DFT results

At the r2SCAN+U level, F6 In1 Mo1 Zn1 (space group P312, trigonal) shows a stiffness coefficient c11 of 69.8 GPa, a stiffness coefficient c12 of 43.3 GPa, a stiffness coefficient c13 of 27.2 GPa, a stiffness coefficient c33 of 36.1 GPa, a stiffness coefficient c44 of 10.3 GPa and a stiffness coefficient c15 of -3.3 GPa.
According to DFT-r2SCAN, Al6 Hf1 Mn6 (space group Imm2, orthorhombic) has a stiffness coefficient c44 of 84.5 GPa, a stiffness coefficient c55 of 75.4 GPa and a stiffness coefficient c66 of 73.0 GPa.
According to DFT-r2SCAN, Al1 Ca1 F6 Na1 (space group P321, trigonal) has a stiffness coefficient c11 of 96.8 GPa, a stiffness coefficient c12 of 44.3 GPa, a stiffness coefficient c13 of 54.5 GPa, a stiffness coefficient c33 of 88.6 GPa, a stiffness coefficient c44 of 33.4 GPa and a stiffness coefficient c14 of 4.7 GPa.
According to DFT-r2SCAN, MnIr4 (space group I4/m) has a stiffness coefficient c11 of 501 GPa, a stiffness coefficient c12 of 187 GPa, a stiffness coefficient c13 of 210 GPa, a stiffness coefficient c33 of 466 GPa, a stiffness coefficient c44 of 225 GPa and a stiffness coefficient c66 of 195 GPa.
According to r2SCAN+rVV10, C2H8AgN2O4Re (space group P-1, triclinic) has a stiffness coefficient c24 of -2.1 GPa, a stiffness coefficient c25 of 1.9 GPa, a stiffness coefficient c26 of 3.5 GPa, a stiffness coefficient c34 of -6.3 GPa, a stiffness coefficient c35 of -0.6 GPa and a stiffness coefficient c36 of 1.5 GPa.
At the DFT-r2SCAN level, Li2SeO4·H2O (space group P21, monoclinic) shows a stiffness coefficient c11 of 40.8 GPa, a stiffness coefficient c12 of 7.7 GPa, a stiffness coefficient c13 of 15.5 GPa, a stiffness coefficient c22 of 46.8 GPa, a stiffness coefficient c23 of 10.1 GPa and a stiffness coefficient c33 of 45.2 GPa.
According to DFT-r2SCAN, F1 La1 S2 Sr1 (space group P4/nmm, tetragonal) has a stiffness coefficient c11 of 111 GPa, a stiffness coefficient c12 of 36.4 GPa, a stiffness coefficient c13 of 38.3 GPa, a stiffness coefficient c33 of 84.4 GPa, a stiffness coefficient c44 of 1.4 GPa and a stiffness coefficient c66 of 40.3 GPa.
At the DFT-r2SCAN level, Ba8 Ga1 Sn2 (space group C2/m, monoclinic) shows a stiffness coefficient c44 of 13.1 GPa, a stiffness coefficient c55 of 6.8 GPa, a stiffness coefficient c66 of 13.9 GPa, a stiffness coefficient c15 of -2.4 GPa, a stiffness coefficient c25 of -0.9 GPa and a stiffness coefficient c35 of -0.7 GPa.
According to DFT-r2SCAN, Mg3 Pd1 Rh1 (space group Cmcm, orthorhombic) has a stiffness coefficient c11 of 171 GPa, a stiffness coefficient c12 of 57.1 GPa, a stiffness coefficient c13 of 49.1 GPa, a stiffness coefficient c22 of 87.0 GPa, a stiffness coefficient c23 of 57.1 GPa and a stiffness coefficient c33 of 171 GPa.
According to DFT-r2SCAN, N3 W1 Y1 (space group Ama2, orthorhombic) has a stiffness coefficient c44 of 35.3 GPa, a stiffness coefficient c55 of 93.1 GPa and a stiffness coefficient c66 of 85.7 GPa.
At the r2SCAN+rVV10 level, C10H14MnN8O2 (space group P-1) shows a stiffness coefficient c44 of 4.9 GPa, a stiffness coefficient c55 of 12.5 GPa, a stiffness coefficient c66 of 6.2 GPa, a stiffness coefficient c14 of 3.2 GPa, a stiffness coefficient c15 of 0.6 GPa and a stiffness coefficient c16 of -3.8 GPa.
At the r2SCAN+rVV10 level, Br1 La3 Te4 (space group Pnma, orthorhombic) shows a stiffness coefficient c11 of 92.4 GPa, a stiffness coefficient c12 of 38.4 GPa, a stiffness coefficient c13 of 37.8 GPa, a stiffness coefficient c22 of 95.9 GPa, a stiffness coefficient c23 of 36.8 GPa and a stiffness coefficient c33 of 94.4 GPa.